amorphous SiO2 slab bearing 4.1 OH per square nanometer of surface, band of the umbrella of CH3 bonded to N (2 modes per cell) at the reacting site after the step O-H* + O-Hf(NEtMe)3* → (O)2Hf(NEtMe)2* + HNEtMe (earlier: Hf(NEtMe)4 binds at O-H and loses NEtMe as HNEtMe), 1.5 nm² supercell by GGA-PBEsol (remark: not checked against measurements; one small patch, and a learned potential made the glass; the product may have lower forms) => infrared intensity (per cell, field normal to the surface) 7.5 km/mol
Si(110) with a chemisorbed hydrogen overlayer, band of the bend of SiH bonded to Ge and two Si (2 modes per cell) at the reacting site after the step H* + H* → H2(g) (at two bonded surface atoms (Si-H and Ge-H)), 1.3 nm² supercell by r²SCAN+rVV10 (remark: not checked against measurements; this method's intensities are noisy on Si and Ge, and weak ones by twofold or more; the product may have lower forms) => infrared intensity (per cell, field normal to the surface) 1.3 km/mol